DFT results

1. aq. reaction producing H2O + Si(OH)(GeH3)2(OGeH3) from H2O2 + Si(OH)(GeH3)3, 1 M undissociated species in pure water, implicit solvent only: ωB97M-V/C-PCM//B3LYP-D4 (remark: checked against only a few measurements) G(products) − G(reactants) at 25 °C -443.7 kJ mol⁻¹
2. the aqueous reaction HF + SiH(OH)(SiH3)2 → SiF(OH)(SiH3)2 + H2, undissociated molecules at 1 mol/L in pure water, no explicit solvent: ωB97M-V/C-PCM//B3LYP-D4 (remark: checked against only a few measurements) G(products) − G(reactants) at 25 °C -111.8 kJ mol⁻¹
3. aq. reaction producing SiF2(OH)(SiH3) + SiH4 from SiF2(SiH3)2 + H2O, 1 M undissociated species in pure water, implicit solvent only: PBE0-D3(BJ)/SMD//B3LYP-D4 (remark: checked against only a few measurements) G(products) − G(reactants) at 25 °C -112.8 kJ mol⁻¹
4. aq. reaction producing CH3COOH + SiHF2(OH) from CH3C(O)OOH + SiH2F2, 1 M undissociated species in pure water, implicit solvent only: r2SCAN-D4/SMD//B3LYP-D4 (remark: checked against only a few measurements) G(products) − G(reactants) at 25 °C -446.1 kJ mol⁻¹
5. aq. reaction producing PH3 + InFCl2(H2O) from HF + InCl2(PH2)(H2O), 1 M undissociated species in pure water, implicit solvent only: LC-ωPBE-D3(BJ)/SMD//B3LYP-D4 (remark: checked against only a few measurements; the continuum hydrates HF too weakly) G(products) − G(reactants) at 25 °C -9.6 kJ mol⁻¹
6. aq. reaction producing AsH3 + In(OH)3(H2O) from H2O + In(OH)2(AsH2)(H2O), 1 M undissociated species in pure water, implicit solvent only: ωB97M-V/C-PCM//B3LYP-D4 (remark: checked against only a few measurements) G(products) − G(reactants) at 25 °C 41.1 kJ mol⁻¹
7. aq. reaction producing GeH4 + Ge(OH)4 from H2O + Ge(OH)3(GeH3), 1 M undissociated species in pure water, implicit solvent only: ωB97M-V/SMD//B3LYP-D4 (remark: checked against only a few measurements) G(products) − G(reactants) at 25 °C -9.5 kJ mol⁻¹, Δ_rE (electronic) 5.3 kJ mol⁻¹
8. aqueous reaction CH3COOH + In(OH)2(PH2)(H2O) → In(OH)2(OC(O)(CH3))(H2O) + PH3, 1 M undissociated species in pure water, implicit solvent only: LC-ωPBE-D3(BJ)/SMD//B3LYP-D4 (remark: checked against only a few measurements) G(products) − G(reactants) at 25 °C -2.8 kJ mol⁻¹
9. aqueous HCl + Si(OH)3(OAl(OH)2(H2O)) reaction that gives Si(OH)4 + AlCl(OH)2(H2O), 1 M undissociated species in pure water, implicit solvent only: LC-ωPBE-D3(BJ)/SMD//B3LYP-D4 (remark: checked against only a few measurements) G(products) − G(reactants) at 25 °C -21.4 kJ mol⁻¹
10. aqueous NH3 + Mo(O)2(OH)(OMo(O)2(OH)) reaction that gives Mo(O)2(OH)(NH2) + Mo(O)2(OH)2, 1 M undissociated species in pure water, implicit solvent only: PBE0-D3(BJ)/SMD//B3LYP-D4 (remark: checked against only a few measurements) G(products) − G(reactants) at 25 °C 1.1 kJ mol⁻¹
11. the aqueous reaction CH3C(O)OOH + GeH3(GeH3) → CH3COOH + GeH3(OGeH3), undissociated molecules at 1 mol/L in pure water, no explicit solvent: ωB97M-V/C-PCM//B3LYP-D4 (remark: checked against only a few measurements) G(products) − G(reactants) at 25 °C -342.4 kJ mol⁻¹
12. aq. reaction producing H2O + Ge(OH)(GeH3)3 from H2O2 + GeH(GeH3)3, 1 M undissociated species in pure water, implicit solvent only: LC-ωPBE-D3(BJ)/SMD//B3LYP-D4 (remark: checked against only a few measurements) G(products) − G(reactants) at 25 °C -348.1 kJ mol⁻¹